Computed values

transition-state theory on RPBE with r2SCAN+rVV10's prefactor gives a single Zn adatom on Cu(110) (remark: the same calculation in r2SCAN+rVV10 missed its lab check on barriers) a hopping rate per path in the second easiest direction at 25 °C of 46000 s⁻¹, a hopping rate per path in the second easiest direction at 100 °C of 1.9e+06 s⁻¹, a hopping rate per path in the second easiest direction at 250 °C of 1.4e+08 s⁻¹ and a hopping rate per path in the second easiest direction at 400 °C of 1.4e+09 s⁻¹.